Calculated properties

With DFT (r2SCAN), we obtain for the (10-11) rhombohedral Mn3Ge2 surface in R-3m, No. 166 (4.2 Å thick film) an electronic density of states near the Fermi level (within about 0.2 eV) of 0.493 states/eV per atom, a spin polarisation in the vicinity of the Fermi level of -9.58 % and a largest atomic spin magnetic moment of 4.150 μ_B. With DFT (r2SCAN), we obtain for the (11-20) rhombohedral GaRhCaSr surface in R3m, No. 160 (8.5 Å thick film) (remark: doubtful) an electronic density of states near the Fermi level (within about 0.2 eV) of 0.620 states/eV per atom. With HSE12s, we obtain for the (110) tetragonal Cu7Ag3 surface in P4/mmm, No. 123 (8.0 Å thick film) an electronic density of states near the Fermi level (within about 0.2 eV) of 0.242 states/eV per atom. With BEEF-vdW, we obtain for the (100) tetragonal Sn2V surface in I4/mcm, No. 140 (10.0 Å thick film) an electronic density of states near the Fermi level (within about 0.2 eV) of 1.132 states/eV per atom. Calculations on the (100) monoclinic CuFeZr3 surface in C2/m, No. 12 (11.8 Å thick film) with r2SCAN+rVV10 yield an electronic density of states near the Fermi level (within about 0.2 eV) of 0.884 states/eV per atom. With DFT-PBEsol, we obtain for tetragonal Al4Rh5Zr in P4/mmm, No. 123 an electronic density of states near the Fermi level (within about 0.2 eV) of 0.343 states/eV per atom, a Hill-averaged shear modulus G_H of 100.8 GPa, a Young's modulus (Voigt–Reuss–Hill average) of 259.7 GPa, a c11 of 343.1 GPa, a c12 of 125.9 GPa and a c13 of 140.8 GPa. Calculations on the (110) Heusler InCu2Gd surface (4.6 Å thick film) with N12 yield an electronic density of states near the Fermi level (within about 0.2 eV) of 2.616 states/eV per atom, a spin polarisation in the vicinity of the Fermi level of -77.51 % and a largest atomic spin magnetic moment of 6.527 μ_B. Calculations on the (10-10) trigonal Ta2C surface in P-31m, No. 162 (17.1 Å thick film) with r2SCAN+SOC yield an electronic density of states near the Fermi level (within about 0.2 eV) of 0.428 states/eV per atom.